HISS gives the (010) face of monoclinic Y6CuSe3S2 (No. 12) (d_slab = 11.9 Å) a density of states within about 0.2 eV of the Fermi level of 0.213 states/eV per atom.
As measured, undoped GeO2 (amorphous) has an optical gap of 5.6 eV (absorption edge, fused glass). optB86b-vdW predicts that the neutral O self-interstitial (O_i) in α-cristobalite germania (24-atom supercell) has a calculated widest gap near the Fermi level of 2.531 eV and a calculated gap between filled and empty levels of 2.531 eV.
r2SCAN+D3(BJ) predicts that Sc substituting for W in WMo3Se8 (P-6m2) (1 in 4) has a substitution energy of -0.49 eV.
HSE predicts that Zn substituting for B (site 4 of 4) in B3Si (C2/m) (1 in 48) has a net spin moment of the cell of 1 μB and a largest spin moment on one atom of 0.181 μB.